Simulation summary

| crystal | symmetry | theory | interband ε2 averaged over 800–2500 nm |
|---|---|---|---|
| SrYIn | P4/nmm | r²SCAN | 19 |
| Zr4Ru2In5 | P2/m | r²SCAN | 41 |
| RhCuAg | P4/nmm | r²SCAN | 66 |
| Sr4Zn2AlSi5 | P-6m2 | r²SCAN | 11 |
| Mg2Cu4Au3 | C2/m | r²SCAN | 27 |
| Sr2AuSi3 | Fmmm | r²SCAN | 15 |
| MgAu5Sb | P4/mmm | r²SCAN | 43 |
| ZrPd2Si2 | Cmc21 | r²SCAN | 37 |
| Zr5Si4 | P63/mcm | r²SCAN | 28 |
| SrLa2Sn2 | P4/mbm | r²SCAN | 22 |
| Y6Ge2Se3S | C2/m | r²SCAN | 3.7 |
| K3Cu8Se6 | C2/m | r²SCAN | 1.8 |